SrSb$_{2}$Se$_{4}$ (Fdd2), I$_{Se}$ defect (4-fold site), 1 in 16
functional: DFT-PBEsol
calculated largest energy gap near the Fermi level: 0.691 eV
calculated electronic gap between occupied and empty levels: 0.000 eV